{"compound": "rhombohedral ordered Nb0.5Ta0.5C", "space_group": "R-3m, #166", "method": "PBEsol", "density of states N(E) averaged over approximately E_F ± 0.2 eV [states/eV per atom]": 0.342, "average Fermi velocity [10⁵ m/s]": 7.483}
{"compound": "tetragonal LaAl4", "space_group": "I4/mmm, #139", "system": "constrained to the SrAl4 lattice", "method": "PBEsol", "density of states N(E) averaged over approximately E_F ± 0.2 eV [states/eV per atom]": 0.522, "intraband plasma frequency ω_p (isotropic average) [eV]": 4.988, "in-plane Drude plasma frequency [eV]": 4.821, "product of resistivity and electron mean free path, averaged over directions [10⁻¹⁶ Ω m²]": 13.12, "ρλ figure of merit for basal-plane transport [10⁻¹⁶ Ω m²]": 14.91}
{"compound": "TiMoN", "space_group": "I-4m2", "method": "r2SCAN+SOC", "density of states N(E) averaged over approximately E_F ± 0.2 eV [states/eV per atom]": 0.464}
{"compound": "tetragonal PtAgCu2", "space_group": "I-4m2, #119", "method": "PBEsol", "density of states N(E) averaged over approximately E_F ± 0.2 eV [states/eV per atom]": 0.349, "average Fermi velocity [10⁵ m/s]": 7.781, "Hill shear modulus [GPa]": 36.09, "Hill-averaged Young's modulus [GPa]": 101.4, "elastic tensor component C11 [GPa]": 194.5, "elastic tensor component C12 [GPa]": 179.1}